Simulation summary

With LAK on r2SCAN geometries, we obtain for an H on metal at interstitial H (charge -1) in amorphous InGaZnO_x (In/Ga/Zn molar ratio 1/3/2) (remark: such values missed their lab check, which had only other elements; a learned potential made the glass; some sites aren't minima in HSE06; some sites include a lasting rearrangement of the glass; most sites probably have a lower form) a ²H NQCC magnitude abs(C_Q), averaged over the 9 sites where it is bonded to 1 In and 1 Zn of 0.052 MHz and a ²H NQCC magnitude abs(C_Q), averaged over the 4 sites where it is bonded to 2 Zn of 0.068 MHz. Calculations on *CH$_{3}$CH$_{2}$OH → *CH$_{3}$CH$_{2}$O + *H on PF$_{3}$*-precovered Ru(0001), 2.9 PF$_{3}$* nm⁻² (1.02 nm² of surface per periodic cell) with harmonic transition-state theory on optB88-vdW//rev-vdW-DF2 (remark: the same calculation in rev-vdW-DF2 missed its lab check on clean surfaces' barriers; any barrier to entering the layer is left out) yield a log10 of the unblocked reaction probability per gas-surface encounter at 300 °C (no blocking by the layer) of -0.3. Calculations on BAs (F-43m, No. 216) (under [211] uniaxial tensile stress) with r2SCAN meta-GGA (remark: this method missed its lab check) yield an ideal tensile strength σ$_{ideal}$ at the first Cauchy stress maximum of 29.8 GPa and an ideal strength to Young's modulus ratio of 0.094. Calculations on one H atom captured by and sitting in an O vacancy of amorphous SnO$_{2}$ (mean over sites, Fermi level at the conduction band minimum, against ½O$_{2}$ and ½H$_{2}$) with HISS (remark: a learned potential made the glass; not checked against measurements) yield a ΔE$_{f}$ (charge +1) of 3.04 eV. With r2SCAN meta-GGA, we obtain for V_O near the SiO$_{2}$/polar-face 4H-SiC interface (model 3) (0.6 Å into the amorphous SiO2 from interface 2, the C face, (000-1), of 4H-SiC against SiO2, total charge +1, reaction: among the atoms of Si-H-C, a step that breaks C-H and Si-H and forms C-Si and O-H) (remark: one path at one site in one model; a more direct path may be much lower; the reactants have a lower arrangement; the products have a lower arrangement; only H's modes are counted; not checked against measurements) a zero-point energy of the transition state minus that of the reactant state, with hydrogen of -0.119 eV, a ZPE correction to the forward barrier (D) of -0.084 eV, a ΔE$_{ZPE}$,rev (H) of -0.134 eV, a zero-point energy correction to the reverse barrier for deuterium of -0.095 eV, a zero-point vibrational energy (ZPVE) correction to the energy of reaction, with H of 0.015 eV and a ZPE correction to the reaction energy (D) of 0.010 eV. Calculations on a Zn atom (bonded to 4 O; 2.71 Å from the defect) at an O vacancy holding one H (charge -1; as H on metal; the missing O was bonded to 2 Ga and 1 Zn; nearest metals Zn at 1.8 Å, Ga at 1.9 Å, Ga at 2.1 Å, Zn at 2.7 Å and Ga at 3.4 Å) in amorphous oxide of Ga and Zn in the atomic ratio 1:2 with r2SCAN meta-GGA (remark: not checked against measurements; a learned potential made the glass; metals trap two of the electrons, and in HSE06 such forms are almost never as stable as charge +1; without the cell's charged background, about 0.2 eV higher per unit of positive charge; with the core hole its sign may differ) yield an initial-state Zn 1s binding energy relative to the average for zinc in the defect-free film of 0.00 eV and an initial-state Zn 1s core-level shift (CLS) from the same atom's binding energy in the pristine structure of 0.12 eV. Calculations on the reaction Si2H5* → SiH2* + SiH3* (decomposition of an adsorbed fragment; the group's SiH3 moves to a surface Si atom that is three or more bonds from its site, and its Si atom bonds to a surface Si atom that is two bonds from its site) at the two atoms of one dimer (Si-Si2H5 and Si-H) on clean Si(001)-(2×1) apart from the reaction site (cell cross-section 2.36 nm² parallel to the surface) with r2SCAN+rVV10 (remark: other bonds change too; the reference surface relaxed to a lower form) yield a lower bound on the magnitude of the imaginary frequency at the transition state of 127 cm-1. With r2SCAN meta-GGA, we obtain for tin diffusing by the vacancy mechanism in TiSi$_{2}$ (Cmcm, No. 63) (on the Si site, paired with a V_Si, axes a < c < b, rich limits from the pure elements or spontaneous vacancy formation, competing phases ignored) (remark: this method missed its lab check; diffusion in real samples may be far faster) an activation energy of diffusion with equilibrium vacancies, Ti-rich of 0.62 eV and an activation energy of diffusion with equilibrium vacancies, Si-rich of 1.33 eV. With rev-vdW-DF2, we obtain for *CH$_{3}$CCHCCH$_{3}$ → *CH$_{3}$CCHCCH$_{2}$ + *H on NiAl(100) (Al-terminated) a transition-state C–H bond length for the bond being broken of 1.87 Å, an abs(ν$_{imag}$) at the TS, rigid slab of 640 cm-1, a transition-state net Bader charge of the adsorbate of -2.52 e and a ΔE$_{ZPE}$‡ for the forward reaction of -0.17 eV. With r2SCAN meta-GGA, we obtain for an O atom (bonded to 1 In, 1 Ga and 2 Zn; 2.97 Å from the defect) at an O vacancy holding two H (charge 0; as two H on metals; the missing O was bonded to 2 In and 1 Zn; nearest metals Zn at 2.0 Å, In at 2.1 Å, Zn at 2.9 Å, In at 3.1 Å and Zn at 3.4 Å) in amorphous In-Ga-Zn oxide (In:Ga:Zn = 2:1:2) (remark: such values missed their lab check; a learned potential made the glass; includes a lasting rearrangement of the glass; the sign means little, as η is near 1) a C_Q(¹⁷O) of -1.72 MHz and an electric field gradient asymmetry parameter of 0.99. Calculations on gaseous Ga(NH2)(NHtBu)2 (name: amidobis(tert-butylamido)gallium) with binary-encounter-Bethe (BEB) theory on G0W0 levels//ωB97X-D3(BJ) (remark: not checked against measurements) yield a total electron-impact ionization cross section at 10 eV of 0.511 Å², a total electron-impact ionization cross section at 12 eV of 1.51 Å², a total electron-impact ionization cross section at 15 eV of 4.91 Å², a total electron-impact ionization cross section at 20 eV of 12.6 Å², a total electron-impact ionization cross section at 30 eV of 23.6 Å² and a total electron-impact ionization cross section at 50 eV of 32.6 Å². Calculations on a single Al adatom on Ti(0001) under 3% of biaxial compression with transition-state theory on r2SCAN+rVV10 with PBEsol's prefactor (remark: not checked against measurements; probably depends on the cell's size; the clean slab's structure differs between functionals; only a scale, as the barrier is under 3 kT) yield an adatom hop rate per path along the easy diffusion direction at 400 °C of 3e+11 s⁻¹. With ωB97M(2) with measured sublimation enthalpies and rev-vdW-DF2's formation energy of the solid, we obtain for the deposition of MoSi$_{2}$(s) from MoF$_{5}$(g) and 39/4 SiH$_{2}$Cl$_{2}$(g), releasing 5/4 SiF$_{4}$(g), 13/2 SiHCl$_{3}$(g) and 13/2 H$_{2}$(g) (remark: the same calculation in ωB97M-V missed its lab check) a change in enthalpy on reaction, ΔH, at 298 K of -9.16 eV. With DD-PBE0 on HSE06 geometries, we obtain for the La$_{\mathrm{Hf}}$ defect in zircon-type HfSiO$_{4}$ (charge +1, spin 1, about C1 symmetry, nucleus: O with 1 Si at 1.65 Å and 1 Hf at 2.09 Å, with the most spin, mean of 2 alike) (remark: the defect's images may have set the spin's place) a ¹⁷O A$_{iso}$ of -28.8 MHz, an axial component of the ¹⁷O hyperfine tensor, (A∥ − A$_{iso}$)/2 of -46.8 MHz, a ¹⁷O C$_{Q}$ of -9.56 MHz and a N↑ − N↓ in the atom's Voronoi cell of 0.572 electrons. Calculations on the elementary step SiH$_{2}$I$_{2}$* → SiH$_{2}$I* + I* on NbSi$_{2}$(10-12) (Si termination) with CH$_{3}$ pre-adsorbed at 7.8 per nm² (1.53 nm² of surface per periodic cell) with r2SCAN+rVV10//rev-vdW-DF2 (remark: not checked against measurements; the surface itself rearranges; an adsorbed state may be short-lived; it may split as it lands; may include a further rebuilding of the surface) yield a reaction energy for separately adsorbed reactants and products of -0.76 eV. With r2SCAN+rVV10 with HSE06 band edges, we obtain for Sc on Mo's site in 2H-MoTe2 (P63/mmc) (remark: this method missed its lab check on levels) a no-phonon line energy for electron trapping by the defect in charge state 0 of 0.69 eV, a lattice relaxation energy for electron capture by the 0 charge state of 0.03 eV and a photoluminescence linewidth at room temperature for recombination of a conduction-band electron with the defect in charge state 0 of 0.09 eV. With r2SCAN + one-dimensional multiphonon theory with HSE06 coupling, we obtain for the Ta$_{\mathrm{Al}}$ defect in alpha-Al$_{2}$O$_{3}$ (R-3c, No. 167) (total spin moment of 1 μB in the +1 charge state and 2 μB in the 0 charge state) (remark: from an extrapolated curve; other routes probably dominate; depends on where the coupling is taken; such values missed their lab check badly, and real capture can be far faster) a direct MPE electron capture cross section at room temperature (initial charge +1) of 5.8e-17 cm². With DD-PBE0 on HSE06 geometries, we obtain for F on O's site next to F on O's site in MgO (Fm-3m) (charge +1, spin 1/2, about D2h symmetry, nucleus: Mg with 4 O at 2.02 to 2.09 Å, with the most spin, mean of 2 alike) (remark: this charge is never the stable one) a ²⁵Mg quadrupolar coupling constant C$_{Q}$ of -4.74 MHz and a N↑ − N↓ in the atom's Voronoi cell of 0.157 electrons. Calculations on the gas-phase protolysis Hf(N(CH3)2)3Cp + N2H4 → Hf(N(CH3)2)2(NH2NH)Cp + HN(CH3)2 with transition-state theory with Eckart tunneling on ωB97M-V//ωB97X-D3(BJ) (remark: this method missed its lab check on rates) yield a common logarithm of the high-pressure limiting rate coefficient in cm³ molecule⁻¹ s⁻¹ at 100 °C of -18.6, a common logarithm of the high-pressure limiting rate coefficient in cm³ molecule⁻¹ s⁻¹ at 200 °C of -18.1, a common logarithm of the high-pressure limiting rate coefficient in cm³ molecule⁻¹ s⁻¹ at 300 °C of -17.7 and a common logarithm of the high-pressure limiting rate coefficient in cm³ molecule⁻¹ s⁻¹ at 400 °C of -17.4. With LAK on r2SCAN geometries, we obtain for an O atom (bonded to 2 In and 1 Ga; 2.99 Å from the defect) at an O vacancy holding one H (charge -1; as H on metal; the missing O was bonded to 4 In; nearest metals In at 1.8 Å, In at 1.9 Å, In at 2.1 Å, In at 2.8 Å and Ga at 3.7 Å) in amorphous InGaZnO_x (In/Ga/Zn molar ratio 5/1/3) (remark: such values missed their lab check; a learned potential made the glass; it may ionize in a larger cell; metals trap two of the electrons, and in HSE06 such forms are almost never as stable as charge +1) a C_Q(¹⁷O) of 4.53 MHz. With r2SCAN meta-GGA, we obtain for the Sc$_{\mathrm{Si}}$ defect in sinoite (Si$_{2}$N$_{2}$O) (net charge -1 e) a q$_{Bader}$(N) for one atom 3.2 Å from the defect center of -2.31 e, a q$_{Bader}$(Si) for one atom 3.3 Å from the defect center of 3.12 e, a q$_{Bader}$(O) for one atom 3.4 Å from the defect center of -1.65 e and a q$_{Bader}$(N) for one atom 3.7 Å from the defect center of -2.31 e. Calculations on the Si$_{\mathrm{i}}$ defect in rhombohedral Bi$_{2}$Se$_{3}$ with r2SCAN+rVV10 with HSE06 band edges (remark: a lower state may be missing; this method missed its lab check) yield an upper limit of the stable charge-state range of 4 e and a lower end of the stable charge-state range of 0.00 e. With HSE06 hybrid DFT, we obtain for S on C's site next to Ti on Si's site in 4H-SiC (P63mc) (4H polytype, charge +1, spin 1/2, on the quasi-cubic site of C and the quasi-cubic site of Si, about Cs symmetry, nucleus: C with 4 Si at 1.87 to 1.89 Å, 4.05 Å from the atom with the most spin, mean of 2 alike) (remark: not fully relaxed) a ¹³C isotropic hyperfine parameter a$_{iso}$ of 12.5 MHz, a dipolar ¹³C hyperfine coupling constant T (A∥ = a$_{iso}$ + 2T) of 0.96 MHz, a N↑ − N↓ in the atom's Voronoi cell of 0.009 electrons, a spin-up minus spin-down s occupation in the atom's PAW sphere of 0.002 electrons and a net p-electron spin within the atom's projector augmented-wave sphere of 0.004 electrons. With r2SCAN+rVV10//rev-vdW-DF2, we obtain for *CH$_{3}$C → *CH$_{2}$C + *H on the Co/Si-terminated CoSi$_{2}$(110) facet (remark: not checked against measurements) a reaction energy for separately adsorbed reactants and products of 0.66 eV. Calculations on one impact of a neutral 5 eV H atom on reconstructed, unterminated β-Si$_{3}$N$_{4}$(0001) slab (normally incident, aimed 1.78 Å from N at depth 0.8 Å and 0.46 Å from Si at depth 1.9 Å, substrate temperature 0 K, depths relative to the highest substrate atom, negative above it) with r2SCAN molecular dynamics (remark: one trajectory, not a mean) yield a depth coordinate of the projectile at time 12.6 fs of 0.51 Å, a depth coordinate of the projectile at time 14.8 fs of 0.09 Å, a depth coordinate of the projectile at time 16.9 fs of -0.36 Å, a depth coordinate of the projectile at time 19 fs of -0.81 Å, a depth coordinate of the projectile at time 23.3 fs of -1.73 Å and a depth coordinate of the projectile at time 25.4 fs of -2.20 Å. With r2SCAN+rVV10, we obtain for the band of the bend of SH bonded to Hf (mixed with the torsion of OH bonded to Si; one mode per cell) at the reacting site after the step O-HfBr3* + H2S → O-HfBr2(SH)* + HBr (earlier: HfBr4 binds at O-H and loses Br as HBr) on Q³ α-cristobalite SiO$_{2}$(101) surface (4.9 SiOH nm⁻²) (cell covering 1.6 square nanometres) (remark: such values missed their lab check in r2SCAN+rVV10; the product may have lower forms) a harmonic vibrational frequency of 615 cm-1 and an ω$_{harm}$ (D in place of H) of 446 cm-1. With PBEsol on r2SCAN geometries, we obtain for amorphous Ni$_{50}$Zr$_{50}$ with one Ni atom replaced by Sn (site-averaged) (remark: the same calculation in r2SCAN missed its lab check; a learned potential made the glass; some hops differ from the host atom's; only 2 sites gave a value; sites were chosen for an easy hop of the host's atom) a ΔE$_{a}$ vs Ni self-diffusion, vacancy hop (barrier difference − binding) of -0.54 eV. Calculations on the nitrogen vacancy (V_N) close to the interface of single-layer WSe$_{2}$ with h-BN (5.1 Å into the h-BN from interface 1, at a site bonded to 3 B, Fermi level at the VBM of monolayer WSe2, against N2 molecules) with r2SCAN+rVV10 (remark: one site in one model; includes a wider rearrangement of the stack; not checked against measurements) yield a ΔE$_{f}$, charge state +1 of 6.49 eV. With HSE06 hybrid DFT, we obtain for Nb on Ga's site in zinc-blende GaP (F-43m) (net spin 1 μB at charge +1 and 2 μB at charge 0) a configuration coordinate displacement ΔQ for the +1/0 transition of 1.14 amu^½ Å and a maximum atomic displacement between charge states +1 and 0 of 0.04 Å. With PW6B95-D3(BJ)//ωB97X-D3(BJ), we obtain for the reactant complex of the gas-phase abstraction Rh(EtCp)(CO)2 + CH3 → Rh(cyclo[C(CHCH3)CHCHCHCH])(CO)2 + CH4 (doublet state) (remark: not checked against measurements) a H(298 K) − ΣH(free reactants, 298 K) of -5.3 kJ/mol. Calculations on the gas-phase proton-transfer reaction WF$_{6}$ + CH$_{3}$SH → W(CH$_{3}$S)F$_{5}$ + HF with ωB97M-V//ωB97X-D3(BJ) (remark: this method missed its lab check on activation energies) yield an enthalpy of the singlet transition state relative to the separated reactants at 298 K of 94.9 kJ/mol. Calculations on a regular Si-N bond near the interface of nitrided SiO2 on Si(001) (1.5 Å into the amorphous SiO2 from interface 1, total charge 0, reaction: Si-N + HCl → Si-Cl + H-N) with RPBE (remark: one path at one site in one model; may include a change elsewhere in the stack; not checked against measurements) yield a forward activation energy of 2.76 eV, a reverse activation energy of 2.08 eV and a total-energy change from initial to final state of 0.68 eV.